Calculations on P1 S2 Sc6 Se3 (space group C2/m) with r2SCAN yield a unscreened plasma energy of free electrons of 3.35 eV, a least unscreened plasma energy over polarisations of 2.45 eV, a lowest plasmon of 11.05 eV, a plasmonic quality −ε1/ε2 at 633 nm of 0.57, a sunlight absorbed by an opaque piece of 49 % and a daylight through a 10 nm film of 69 %.

Calculations on niobium gallium carbide (Nb2GaC) (space group R-3m) with r2SCAN yield a wavelength (dip in reflectance) of 480 nm and a reflectance (dip in reflectance) of 48 %.

With r2SCAN, we obtain for Ca3Ni8Ga (space group R3m) a resistivity times mean free path along worst axis of 36.6 ×10⁻¹⁶ Ω m² and a spin polarisation of current of -12 %.

Calculations on Cu4 Sc3 Zn2 (space group C2/m) with r2SCAN yield a reflectance (450 nm) of 45 %, a reflectance (550 nm) of 55 %, a reflectance (633 nm) of 67 % and a reflectance (650 nm) of 68 %.

With r2SCAN, we obtain for Ni9 Sc1 V2 (space group P4/mmm) a log moment slope with log volume of 2.37 and a hydrostatic bulk modulus of 203 GPa.

With HSE06, we obtain for Fe1 Mg1 O6 Pb2 (space group R3) a computed band gap of 0.45 eV.

With r2SCAN + spin-orbit coupling, we obtain for Na2SrTa2O7 (space group I4/mmm) a valence spin splitting of 0.00 meV, a valence spin splitting coefficient α of 0.00 eV Å, a conduction spin splitting of 0.00 meV and a conduction spin splitting coefficient α of 0.00 eV Å.

With r2SCAN, we obtain for Al3 Cu1 Ge2 Ti3 (space group P-62m) a mean interband ε2 from 800 to 2500 nm of 39.

Calculations on Ge4 Li1 Nd4 (space group Pnma) with HSE06 (remark: 4f levels left out) yield a computed band gap of 0.00 eV.

With r2SCAN+U, we obtain for Co1 F4 Ni1 (space group Cmmm) a hole mass (along c) of 7.4 m_e, a hole mass (along b) of 17 m_e and a hole mass (along a) of 41 m_e.

Calculations on Am2 Pd2 Zn1 (space group Immm) with r2SCAN yield a states at the Fermi level of 0.62 per eV per atom.

With r2SCAN+U, we obtain for cobalt manganite (CoMn2O4) (space group P4_1) a volume of 10.8 Å³/atom.

With r2SCAN+rVV10, we obtain for KAgNpBr6 (space group P-31c) a magnetisation of 0.11 T.

With r2SCAN+rVV10, we obtain for Ce1 Cl6 Cs1 Li1 (space group P-31c) a volume of 33.4 Å³/atom.

Calculations on Al2 Au1 Ga1 Yb1 (space group I4mm) with r2SCAN yield a reflectance (450 nm) of 58 %, a reflectance (550 nm) of 54 %, a reflectance (633 nm) of 51 % and a reflectance (650 nm) of 53 %.

With r2SCAN+U, we obtain for Cr2 O13 Ti5 (space group P-1) an elastic constant (C45) of 16.8 GPa, an elastic constant (C46) of -14.6 GPa and an elastic constant (C56) of 18.2 GPa.